Simulation summary

| Compound | Symmetry | observed | Theory | Δn(1064 nm) | Refractive index at 1064 nm | Computed absorption onset relative to the band gap [eV] |
|---|---|---|---|---|---|---|
| zinc blende GaSb | F-43m, No. 216 | refractive index 3.82 (zincblende, at 1708 nm) | an independent-particle absorption spectrum (r²SCAN+rVV10, shifted to G0W0's gap) | 0.000 | 3.97 | 0.06 |